crystal  space group  system  functional  size of cubic forces relative to harmonic forces in per cent for classical thermal motion  % of heat-carrying phonon scattering from 4ph processes  percentage contribution of tunneling to thermal conductivity
α-stannous selenide  Pnma  at 300 kelvin  r2SCAN+rVV10  22  15  4
MgHg2CdTe4  I-42m  at 300 K  r2SCAN+rVV10  26  36  13
AgCuAl2S4  I-42m  at 300 K  r²SCAN  21  18  4
CoYSr₃O₆  R-3c  at 600 kelvin  r2SCAN+U  19  8  16